Simulation summary

## Au2BaS3SeSn (No. 1)
r2SCAN+rVV10 results
nearest neighbours (Au–S): 2.32 Å
nearest neighbours (Sn–S): 2.43 Å
nearest neighbours (Au–Se): 2.44 Å
nearest neighbours (Ba–S): 3.28 Å

## Sc2Se3 (R-3)
r2SCAN meta-GGA results
nearest neighbours (Sc–Se): 2.67 Å

## CsLaS2 (No. 166)
r2SCAN+rVV10 results
nearest neighbours (La–S): 2.92 Å
nearest neighbours (Cs–S): 3.52 Å

## Ca2F6Ni (No. 136)
r2SCAN+U results
nearest neighbours (Ni–F): 2.02 Å
nearest neighbours (Ca–F): 2.23 Å